First-principles data

| Crystal | Symmetry | Method | Calculated energy gap [eV] |
|---|---|---|---|
| tetragonal Ba$_{3}$O$_{7}$Sn$_{2}$ | I4/mmm, no. 139 | HSE | 3.61 |